DFT-r2SCAN gives monoclinic RbAlI₄O₁₂ (C2) a calculated energy gap of 3.75 eV.

DFT-r2SCAN gives Mo10B4AsP (I422) (+2% uniaxial strain along [100], other dimensions held) an electronic DOS in a window of about ±0.4 eV centered on the Fermi energy of 0.657 states/eV per atom, a strain-induced change in total energy of 7.173 meV/atom and a σ (uniaxial, tension positive) of 8.689 GPa.

optB88-vdW gives SnTe2 (P-3m1) an electronic DOS in a window of about ±0.2 eV centered on the Fermi energy of 0.642 states/eV per atom and a Fermi-surface average of vF of 8.082 10⁵ m/s.

DFT-HSE06 gives Fr3NaBrCl3 (Amm2) a calculated energy gap of 4.93 eV.